## Sb replacing Si near the interface of Si4O5N2 on Si(001), 1.2 Å into the amorphous Si4O5N2 from interface 2, at a site bonded to 1 N + 3 O
HISS results
remark: one site in one model; one charge is only metastable; not converged with the cell's size; the same calculation in HSE06 missed its lab check
(0/-1) charge transition level above the Si VBM: 1.51 eV

## the reaction HCl* → Cl* + H* on Si-terminated Mo3Si(110) precovered with 11.8 O per nm², 1.35 nm² cell
RPBE//rev-vdW-DF2 results
remark: the surface itself rearranges; an adsorbed state may be short-lived; the layer has a lower arrangement that the search missed
intrinsic activation energy of the surface step, from the adsorbed reactant: 0.64 eV

## H_i defect in amorphous In-W oxide, cation ratio In:W = 14:1, 156-atom sample no. 4, Fermi level at the conduction band minimum, against ½H2
DFT (r2SCAN) results
remark: a learned potential made the glass; not checked against measurements
formation energy of the energetically most favourable site, charge +1: -1.62 eV
defect formation energy at the lowest-energy site (q = -1, only the hydride counted for q = -1): 0.95 eV

## amorphous SiOCN (hydrogen content 11 at.%, cell composition Si40O40N18C10H14), reaction Si-N + H2S → Si-SH + H-N of one molecule with one Si-N bond, at one 1.74 Å bond picked for a low transition state, with the attacked Si bonded to 1 O, 1 N and 2 C, and the leaving N to 1 H and 2 Si at angles of 113° and 121° to the bond
transition-state theory on r2SCAN+rVV10 results
remark: not checked against measurements; the glass is a bond-switching model; rough, as the saddle's unstable mode wasn't resolved; the attacked bond doesn't fully break; no tunnelling or back reaction
base-10 logarithm of the ZPE-inclusive rate prefactor in s⁻¹ at 25 °C: 12.2
log10 of the reaction rate constant k in s⁻¹ at 400 °C, starting from the molecular precursor state beside the bond: 6.3
log10 of the reaction rate per bond in s⁻¹ at 400 °C, in equilibrium with the gas at 1 bar: 1.7
base-10 logarithm of the ZPE-inclusive rate prefactor in s⁻¹ at 400 °C: 12.0
log10 of the reaction rate constant k in s⁻¹ at 900 °C, starting from the molecular precursor state beside the bond: 8.6
log10 of the reaction rate per bond in s⁻¹ at 900 °C, in equilibrium with the gas at 1 bar: 3.1

## Si3Ge (P-4m2) with As on 1.04% of the Si sites (3.8×10²⁰ cm⁻³), ordered alloy, periodic array of neutral dopants, site beside 2 Si and 2 Ge, at the undoped r2SCAN lattice, site symmetry mm2, no spin-orbit coupling
TASK on r2SCAN geometries results
remark: the same calculation in HSE06 missed its lab check; another form is close in energy, and other methods may prefer it
optical effective mass along the c axis (undoped host, rigid bands, same electron concentration): 0.345 mₑ
in-plane (⊥ c) electron optical mass for the rigid-band host at equal carrier concentration: 0.496 mₑ

## the reaction HF* → F* + H* on Si-terminated TaSi2(10-12) precovered with 19.6 F per nm², 1.53 nm² cell
r2SCAN+rVV10//rev-vdW-DF2 results
remark: the same calculation in rev-vdW-DF2 missed its lab check on clean surfaces' barriers; the layer has a lower arrangement that the search missed; the surface itself rearranges; counts from the reactant's rearranged layer; the top may be too high, as its layer is in a higher form than the reactant's; may include a further rebuilding of the surface; a lower path, on which other bonds change too, may exist
apparent activation barrier, referenced to the gas-phase reactant: 1.72 eV

## bare Cu(111), Co atom (in C11H10Co2O5; bonded to 4 C, and to 3 Cu of the surface) of the adsorbed product of the step CCTBA → CO* + C11H10Co2O5* (CCTBA dissociates at its Co-C bond), coverage 1.14 per nm²
r2SCAN ΔSCF on r2SCAN+rVV10 geometries results
remark: its lab check passed, but had no case like this; its calibration, in a metal, may not carry over; the product may have lower forms; less sure for a transition metal in a compound
Co 2p3/2 binding energy (referenced to the Fermi level, calibrated to one measured line): 779.29 eV

## Zn2SnO4 (P4122) with 3.12% F substitution for O (1.5×10²¹ cm⁻³), periodic array of neutral dopants, site beside 3 Zn and 1 Sn, at the undoped r2SCAN lattice, site symmetry 1
DFT (r2SCAN) results
remark: the same calculation in HSE06 missed its lab check; another form is close in energy, and other methods may prefer it
Δm*_opt/m*_opt due to SOC (rigid-band undoped host, same electron count): 0.0 %

## F/a-HfO2 at 6.7 F atoms nm⁻², surface Hf atom (bonded to 3 O and 3 F, and to Cl of the adsorbate; 2.7 Å below the adsorbate-free surface's top heavy atom) beside intact adsorbed TaCl5, coverage 0.84 per nm²
PBEsol ΔSCF on r2SCAN+rVV10 geometries results
remark: its lab check passed, but had no case like this; one small patch, and a learned potential made the glass; the surface is metastable, as it has a lower form; less sure for a transition metal in a compound
hafnium 4f7/2 core-electron binding energy shift (ΔCEBE) from the same level in the substrate: 0.67 eV

## gallium mononitride, vacancy–P defect pair (v_N–P_N), net spin 0 μB at charge +1 and 1 μB at charge 0, in a metastable form at charge +1
DFT (r2SCAN) results
remark: such energies were too low in their lab check
E_opt (vertical), electron photoionization to the conduction band from charge 0: 1.03 eV
vertical PL energy, valence band hole captured by the defect at q = 0: 1.34 eV

## reaction Ti(CH3)2(Cp)* → Ti(CH3)2* + (Cp)* on Si-terminated TiSi(210) (axes b < c < a)
rev-vdW-DF2 results
remark: DFT didn't follow the whole path
d_TS(Ti-C), breaking bond: 2.27 Å
abs(ν_imag) at the TS, rigid slab: 22 1/cm
q_ads(TS), net Bader charge: -0.17 e
zero-point energy correction to the forward activation energy: -0.10 eV

## the transition state of the gas-phase protolysis GaH(CH3)2 + H2 → GaH2(CH3) + CH4, singlet path
ωB97X-D3(BJ) results
abs(ν_imag): 1506 1/cm
bond length d_Ga–H of the additional bond between the two reacting species: 1.68 Å
Mayer bond order (MBO) of the additional Ga–H bond linking the reactants: 0.30
Hirshfeld group charge Q of the atoms originating from the first reactant: 0.02 e